Task: estimate the DFT-r2SCAN result for the (C_Si + Li_i) complex in quartz (O2Si) (space group P3221) (charge -1, atom: O with 1 C at 1.36 Å and 1 Si at 1.64 Å, 1.4 Å from the defect).
Answer: O Bader charge q (ground state) -1.40 e and change in O Bader charge relative to the perfect crystal 0.22 e